We ran PET-MAD-S 1.6 (machine-learned potential) on Al4RhLaSi2 in P4/mmm, tetragonal and found that its energy of formation is -0.72 eV/atom.

When SnCdPb2S4 in Cmmm, orthorhombic is calculated with DFT (r2SCAN), the volume is 24.7 Å³/atom.

We ran DFT-LDA on Sr2SOCl2 in C2, monoclinic and found that its mean electron mass is 0.79 m_e.

When ZnCo2Sc3 in P4/mmm, tetragonal (AFM, alternating (110) planes) is calculated with hybrid DFT (HSE06), the density of states within about 0.4 eV of the Fermi level is 0.425 states/eV per atom and the largest spin moment on one atom is 1.797 μB.

When Pb2SnMg2Se5 in I4mm is calculated with PET-OMat-S (machine-learned potential), the lowest optical phonon at the zone centre (negative if imaginary) is -66.09 cm⁻¹.

We ran DFT (r2SCAN) on Ti2LaBaN5 in P4/mmm, tetragonal (uniaxially strained by +0.5% along [001]) and found that its lattice constant a is 3.972 Å, its lattice constant c is 8.181 Å, its density is 5.687 g/cm³, its mean distance to the nearest neighbour is 2.148 Å, its shortest distance from N to its first shell of neighbours is 1.909 Å and its longest distance from N to its first shell of neighbours is 2.047 Å.

When Ru6MoCr in P-6m2, hexagonal (uniaxially strained by +1% along [11-20]) is calculated with MACE-MPA-0 (machine-learned potential), the energy relative to the unstrained cell is 1.831 meV/atom and the uniaxial stress, positive in tension is 4.146 GPa.

We ran mBEEF on V2HfN in Cmmm, orthorhombic and found that its volume is 12.9 Å³/atom.

We ran hybrid DFT (HSE06) on Pb4Cd2Se5Te in P-3m1 and found that its computed smallest direct gap is 0.895 eV, its hole mass (harmonic mean over directions) is 0.223 m_e, its shear modulus (Hill average) is 24.90 GPa, its Young's modulus (Hill average) is 64.72 GPa, its elastic constant C11 is 84.07 GPa and its elastic constant C12 is 37.79 GPa.

We ran hybrid DFT (HSE06) on Ni2Pb3O5 in Cmmm, orthorhombic and found that its largest spin moment on one atom is 0.003 μB.

We ran DFT (PBEsol) on BaSrMg5Hg5 in Pmmm and found that its density of states within about 0.4 eV of the Fermi level is 0.502 states/eV per atom.

We ran MS-PBEl on CrVP8 in C2, monoclinic (with the lattice vectors of TiCrP8) and found that its density of states within about 0.2 eV of the Fermi level is 0.410 states/eV per atom, its spin polarisation near the Fermi level is -8.28 % and its largest spin moment on one atom is 1.082 μB.

When AgSbSeS in R3m, rhombohedral is calculated with PET-OMAD-S (machine-learned potential), the bulk modulus is 69 GPa.

When SnVS2Se2 in Pm, monoclinic (+1.5% (100) biaxial strain) is calculated with r2SCAN+rVV10, the density of states within about 0.2 eV of the Fermi level is 0.431 states/eV per atom, the spin polarisation near the Fermi level is 59.92 % and the largest spin moment on one atom is 1.212 μB.

When KS3 in C2 is calculated with hybrid DFT (HSE06), the computed band gap is 2.74 eV.

When Ni7PtCoFe3 in Pmm2, orthorhombic is calculated with DFT (PBEsol), the volume is 11.1 Å³/atom.